Compound; Symmetry; Theory; Result
Fe4Ir15Pd; P4/mmm; r2SCAN meta-GGA; "mean Fe Bader volume 9.0 Å^3; mean Ir Bader volume 15.3 Å^3; mean Pd Bader volume 12.8 Å^3"
SnRh2Ba2; C2/c; r2SCAN meta-GGA; "shear modulus 19.3 GPa; modulus of elasticity in tension 52.1 GPa; Poisson ratio (ν) 0.35; mass density 7.46 g/cm3; inverse volume compressibility 57.0 GPa; A^U 0.11"
Rb2GeBr5Cl; I4mm; r2SCAN+rVV10; enthalpy of formation -1.33 eV per atom
Ag14MgGe; Amm2; r2SCAN meta-GGA; enthalpy of formation 0.00 eV per atom
C22H18O8Zn; C2; r2SCAN+rVV10; "rate of change of the band gap with pressure -136 meV/GPa; calculated band gap volume deformation potential 1.63 eV; calculated direct band gap deformation potential ∂Eg,dir/∂ln V 1.61 eV; inverse volume compressibility 12.0 GPa"
Ga3Ti2Hf3; P6_3/mcm; r2SCAN meta-GGA; "magnitude of CQ(Ti) 12.6 MHz; highest Ti NQR frequency 2.70 MHz; gallium electric field gradient (Vzz) 5.92 ×10²¹ V/m²; Ga quadrupolar asymmetry parameter ηQ 0.13; magnitude of CQ(Ga) 24.5 MHz; highest Ga NQR frequency 12.3 MHz"
BiZr; Cmcm; r2SCAN meta-GGA; Zr–Bi nearest-neighbor distance 2.91 Å
Zn3IrSr4; Pmm2; r2SCAN meta-GGA; "plasma energy 3.12 eV; root mean square (RMS) electron velocity on the Fermi surface 4.29 ×10⁵ m/s; electrical resistivity times electron MFP 24.0 ×10⁻¹⁶ Ω m²; smallest principal plasma frequency 1.69 eV; largest intraband plasma frequency 4.30 eV; ρλ along the most favorable axis 14.3 ×10⁻¹⁶ Ω m²"
BaPdCl4; Pbcn; r2SCAN+rVV10; "mean Ba Bader volume 26.4 Å^3; mean Pd Bader volume 18.4 Å^3; mean Cl Bader volume 28.6 Å^3"
GaRbSiO4; P31c; r2SCAN meta-GGA; volume per atom 15.5 Å^3/atom
SnMn3Li2O8; Cmc2_1; r2SCAN+U; "mean Li Bader volume 3.0 Å^3; mean Mn Bader volume 7.6 Å^3; mean Sn Bader volume 10.2 Å^3; mean O Bader volume 13.3 Å^3"
RhCoTi2As2; Pm; r2SCAN meta-GGA; "rate of change of the band gap with pressure 4.6 meV/GPa; calculated band gap volume deformation potential -0.79 eV; calculated direct band gap deformation potential ∂Eg,dir/∂ln V -0.36 eV; inverse volume compressibility 172 GPa"
LiNpMo2O8; C2; r2SCAN meta-GGA; "energy above the convex hull 34 meV atom⁻¹; cohesive energy 5.86 eV per atom; mass density 5.99 g/cm3; SOC-corrected formation energy -2.514 eV per atom"
Au3NiLa2; Pmm2; r2SCAN meta-GGA; density of states at the Fermi level 0.72 per eV per atom
Sr2SnIrO6; P21/c; r2SCAN meta-GGA; average on-site plus induced spin moment μs per Ir 1 Bohr magnetons
Hf4AlAs; I422; r2SCAN meta-GGA; "real part of the relative permittivity at 633 nm 6.2; ε″(633 nm) 18"